First-principles data

At the PBEsol on HSE06 geometries level, a Nb atom occupying a Ga lattice site in wurtzite gallium mononitride (P63mc) (charge +1, spin 1/2, about C1 symmetry, nucleus: Ga with 4 N at 1.93 to 1.96 Å, 3.28 Å from the atom with the most spin, the lower in isotropic coupling's size of 2 such) shows a ⁶⁹Ga quadrupole coupling constant of 10.5 MHz and a N↑ − N↓ in the atom's Voronoi cell of 0.011 electrons.

According to r²SCAN on HSE06 geometries, a W atom occupying a Ga lattice site in beta-gallium sesquioxide (charge +1, spin 1, on the Ga site with 6 O at a mean 2.00 Å, about C1 symmetry, nucleus: Ga with 6 O at 1.92 to 2.08 Å, 3.1 Å from the atom with the most spin) has a ⁶⁹Ga quadrupole coupling constant of 10.8 MHz and a N↑ − N↓ in the atom's Voronoi cell of 0.017 electrons.